First-principles data

Formula & Case & Method & Remark & Result \\
\hline
bare Ag(111) surface & ordered monolayer of the thiol C12H26S (R-SH → RS* + ½ H2, R = dodecyl), 3.97 molecules per nm², 2 per cell & r2SCAN+rVV10 on rev-vdW-DF2 geometries & this kind of calculation missed its lab check; without the metal adatoms that real thiolates bind; such changes were mostly too negative & work function difference (coated minus uncoated) -0.69 eV \\
bare Cu(100) surface & ordered monolayer of the alkyne C20H38 (R-C≡CH → RCC* + ½ H2, R = octadecyl), 3.94 molecules per nm², 1 per cell & rev-vdW-DF2 & this kind of calculation missed its lab check; such changes were mostly too negative & work function difference (coated minus uncoated) -1.54 eV \\
bare (100)-oriented TiN surface & ordered monolayer of the phosphonic acid C2H7O3P (R-PO(OH)2 → RPO3H* + ½ H2, R = ethyl), 3.2 molecules per nm², 2 per cell & BEEF-vdW on rev-vdW-DF2 geometries & this kind of calculation missed its lab check; such changes were mostly too negative & work function difference (coated minus uncoated) 0.47 eV \\
TiO$_2$ (anatase, (101) surface, no adsorbates) & ordered monolayer of the phosphonic acid C4H11O3P (R-PO(OH)2 → RPO3H* + H*, R = butyl, H* on a surface anion), 2.58 molecules per nm², 1 per cell & rev-vdW-DF2 & this kind of calculation missed its lab check; such changes were mostly too negative & change in work function after coating, taken as the vacuum-level step with band bending neglected -1.33 eV \\